At the r²SCAN level, an O atom (bonded to 1 In and 3 Ga; to 3 Ga without the defect; 2.63 Å from the defect) at an O vacancy (charge +2; the missing O was bonded to 2 In and 2 Ga; nearest metals Ga at 2.0 Å, Ga at 2.3 Å, In at 2.5 Å, In at 2.5 Å and Ga at 3.0 Å) in a-InGaZnO4 (cooling rate 3 K/ps) (remark: not checked against measurements; a learned potential made the glass; without the cell's charged background, about 0.2 eV higher per unit of positive charge; with the core hole its sign may differ) shows an initial-state O 1s binding-energy shift (relative to its element's mean in the defect-free film) of 0.80 eV and an initial-state O 1s binding-energy shift (relative to the same atom without the defect) of 0.57 eV.